PbYbS₂ (space group #166) by DFT-r2SCAN => magnetic moment per atom 0.00 μ_B/atom
U₂Hf₃Ga₃ (space group #193) by DFT-r2SCAN => magnetic moment per atom 0.00 μ_B/atom
Gd₂MgAl₂ (space group #127) by DFT-r2SCAN => magnetic moment per atom 0.00 μ_B/atom
Lu₂HgF₈ (space group #12) by DFT-PBEsol => magnetic moment per atom 0.00 μ_B/atom
CuAl2NbN4 (space group I-4) by r²SCANh => magnetic moment per atom 0.00 μ_B/atom
Ta5B2P (space group I4/mcm) by DFT-PBE => magnetic moment per atom 0.00 μ_B/atom
pyrochlore lutetium hafnate by DFT-r2SCAN => magnetic moment per atom 0.00 μ_B/atom
Ba₂Ca₂Fe₄O₉ (space group #123) by DFT-r2SCAN => magnetic moment per atom 0.00 μ_B/atom